Calculated properties

When a surface Mo atom (bonded to O and 10 Mo, and to Cl of the adsorbate; 1.1 Å below the adsorbate-free surface's top heavy atom; one of 2 alike) beside reacted SiHCl3 (split into Cl2HSi (on O) and Cl (on Mo)) on (110) surface of molybdenum with a 2×1 superstructure of oxygen in threefold hollows at half-monolayer coverage (surface coverage 0.89 nm⁻²) is calculated with PBEsol ΔSCF on r2SCAN+rVV10 geometries (remark: its lab check passed, but had no case like this; other products may be lower), the binding energy Eb of the molybdenum 3d5/2 level with respect to the Fermi energy after calibration to one experimental line is 228.06 eV and the ΔBE(Mo 3d5/2) vs. the substrate peak is 0.16 eV.